First-principles data

- Hf2Al2O7 (C2/m, monoclinic): r2SCAN+D3(BJ)-ATM V/N 12 A^3/atom
- ordered Cd0.5Zn0.5Sn0.5Ge0.5O2 (Pm, monoclinic): SCAN+rVV10 direction-averaged hole mass mh (harmonic mean) 0.571 m_e
- Ga3Ni3RuFe2Mn3 (Imm2, orthorhombic): PBEsol+DMFT theoretical electronic band gap 0.0 eV
- AgInP2Se5S (P1): rVV10 ΔEf -0.2 eV per atom
- Sc3Se2S (Cmcm, orthorhombic): PBEsol ΔEf -1.8 eV per atom
- TaRuBa2O6 (Fm-3m, cubic): PET-OMat-S (machine-learned potential) (remark: without LO-TO splitting) maximum zone-center phonon frequency (no LO-TO splitting) 738 cm-1
- ordered Mg0.25Zn0.75O (Cmmm, orthorhombic), [100] axis strained uniaxially by -1.6%: PET-MAD-S 1.6 (machine-learned potential) E_strained − E_unstrained 1.793 meV atom⁻¹, σ_uniaxial (tensile > 0) -3.803 GPa
- ordered Mo0.25W0.75O3 (Cm, monoclinic): HSE06 calculated density 6.269 g/cc, average nearest-neighbor distance ⟨dNN⟩ 1.762 angstrom, lattice parameter a 10.65 angstrom, b-axis lattice constant 10.67 angstrom, c lattice constant 3.913 angstrom, interaxial angle β in the conventional cell 90.04 deg
- B2Al2NP3 (C2, monoclinic): PET-OMat-S (machine-learned potential) ΔEf -0.4 eV per atom
- ordered Mg0.5Cd0.25Zn0.25Se (R3m, rhombohedral): r²SCAN lowest optical-branch frequency at the BZ center (negative for an imaginary mode) 31.13 cm-1, mean high-frequency relative permittivity 5.249, long-wavelength index of refraction (isotropic average) 2.291
- Cd3SeTe2 (P-4m2, tetragonal): PET-MAD-S 1.6 (machine-learned potential) V/N 33 A^3/atom
- Mg2BaCs2S4 (C2/m, monoclinic): r²SCAN calculated density 3.367 g/cc, average nearest-neighbor distance ⟨dNN⟩ 2.753 angstrom, lattice parameter a 16.93 angstrom, b-axis lattice constant 4.322 angstrom, c lattice constant 8.395 angstrom, interaxial angle β in the conventional cell 111.4 deg